OFR2 gives Nb3Ru [Fm-3m] (at 10 GPa) a density of states within about 0.2 eV of the Fermi level of 0.532 states/eV per atom and a mean Fermi velocity of 5.664 10⁵ m/s. PET-OMat-S (machine-learned potential) predicts that In2GaNSb2 [P3m1] has a shear modulus (Hill average) of 16.76 GPa, a Young's modulus (Hill average) of 44.79 GPa, an elastic constant C11 of 63.91 GPa, an elastic constant C12 of 35.17 GPa, an elastic constant C13 of 30.47 GPa and an elastic constant C33 of 94.86 GPa.